crystal; space group; system; theory; remark; result
bodieite (Bi2(SO4)(TeO3)2); -; substitutional F on the O site (F_O), Wyckoff site 8f, x = 0.2, y = 0.27, z = 0.62, optimal growth conditions for forming this defect; r2SCAN with HSE06 band edges; further charges may be stable; "charge-state +1 formation energy (E_F at the VB maximum) -1.92 eV; charge-state 0 formation energy (E_F at the VB maximum) 1.24 eV; charge-state -1 formation energy (E_F at the VB maximum) 4.17 eV"
ScVTe2O8; P21/c, monoclinic; Te-on-Sc antisite (Te_Sc); r2SCAN+rVV10 with HSE06 band edges; -; "zero-phonon line energy E_ZPL for capture of an electron by the defect with charge +3 2.12 eV; reorganisation energy λ for electron capture by a centre of charge +3 1.11 eV; avg. phonon energy (e⁻ capture at q = +3) 60 meV; Huang–Rhys factor S (lower bound, electron capture, q = +3) 18.5; classical ΔE_b for nonradiative electron capture at charge +3 0.23 eV; photoluminescence peak energy for radiative recombination of a conduction-band electron with the defect in charge state +3 1.01 eV"
CuGaOS; P21/c, monoclinic; O monovacancy (V_O); DD-RSH-CAM; -; "(0/-) CTL above the VBM 1.91 eV; (0/-) CTL below the CBM 0.20 eV"
antimony tetroxide (SbO2); Pnna, orthorhombic; (0 1 0) face, terminated by half a plane of Sb over O, from the bulk band edges; DFT-HSE06; -; IP 6.0 eV